Computed values

AgInS2 (No. 31) was studied in r2SCAN+rVV10, where its mean Bader basin volume V_Bader of Ag equals 22.3 Å^3, its mean Bader basin volume V_Bader of In equals 19.7 Å^3 and its mean Bader basin volume V_Bader of S equals 28.1 Å^3.
layered perovskite NaLaTiO4 was studied in DFT-r2SCAN, where its O 2p orbital occupancy per atom equals 4.9 and its oxygen 2p band centre (filled states only, valence band top at zero) equals -1.86 eV.
Ag(O2)2F (No. 12) was studied in r2SCAN+rVV10, where its mean Bader basin volume V_Bader of Ag equals 20.4 Å^3, its mean Bader basin volume V_Bader of O equals 12.5 Å^3 and its mean Bader basin volume V_Bader of F equals 12.7 Å^3.
Ti2I3Br3 (P-62m) was studied in r2SCAN+U+rVV10 shifted to the HSE06 gap, where its RI (long-wavelength limit) equals 2.19, its optical permittivity ε_opt equals 4.80, its refractive index at a wavelength of 589 nm equals 2.38, its birefringence Δn at long wavelengths equals 0.135, its optical anisotropy Δn (589 nm) equals 0.166 and its lowest photon energy with direct absorption coefficient α_dir ≥ 1 μm⁻¹ equals 2.37 eV.
Within DFT-r2SCAN, Fe3Pd6Al (No. 11) is found to have a mean Bader basin volume V_Bader of Fe of 11.1 Å^3, a mean Bader basin volume V_Bader of Pd of 16.9 Å^3 and a mean Bader basin volume V_Bader of Al of 6.7 Å^3.
SnBr4 (No. 14) was studied in r2SCAN+rVV10, where its Sn 5s orbital occupancy per atom equals 1.2, its tin 5s band centre (filled states only, valence band top at zero) equals -7.53 eV, its Sn 5p orbital occupancy per atom equals 1.8, its Br 4p orbital occupancy per atom equals 5.3 and its bromine 4p band centre (filled states only, valence band top at zero) equals -1.21 eV.
CaNi4As2 (No. 166) was studied in DFT-r2SCAN, where its CIE L* equals 76, its CIELAB a* equals 5, its colour coordinate b* equals 5 and its chroma C* equals 7.
Within r2SCAN+rVV10, Ba3Sr2Cl10 (No. 166) is found to have an energy spacing of the two uppermost valence bands of 0.09 eV.
Within r2SCAN+U, Ca3NiTiO6 (No. 167) is found to have a volume of 11.9 Å³/atom.
Within r2SCAN+U, CrNbO4 (No. 12) is found to have a total magnetic moment per atom of 0.00 Bohr magnetons per atom.
Within r2SCAN+rVV10, Ag2AuBr6 (No. 14) is found to have a DOS at the Fermi level (SOC included) of 0.32 per eV per atom.
Within r2SCAN+rVV10, K2ScNpSe4 (No. 10) is found to have a mean Bader basin volume V_Bader of K of 21.2 Å^3, a mean Bader basin volume V_Bader of Sc of 11.4 Å^3, a mean Bader basin volume V_Bader of Np of 21.8 Å^3 and a mean Bader basin volume V_Bader of Se of 37.2 Å^3.